Computed values

We ran r2SCAN+SOC on trigonal Cu2InSn (P-3m1, No. 164) (P-3m1 order with 75% unlike pairs) (remark: doubtful: it includes the strain energy of another functional's geometry) and found that its relative energy vs. the P-3m1 ordering with 50% heteroatomic pairs is -2.461 meV atom⁻¹.